With PBE, we obtain for GaAl3N4 (Pm) (Pm-ordered, unlike-pair fraction 33%) an energy relative to the Pmc21 ordering with 42% unlike pairs of 1.621 meV per atom.